Calculated properties

Within DD-RSH-CAM, a H interstitial in rhombohedral LaOF is found to have a transition level above valence band (+1/-1) of 4.60 eV and a transition level below conduction band (+1/-1) of 2.93 eV.
Within r²SCAN+U, Cr1 Fe1 O3 (10$\bar{1}$1) (space group R$\bar{3}$) (top layer O, then Fe, from the bulk band edges) is found to have an electron affinity of 4.41 eV.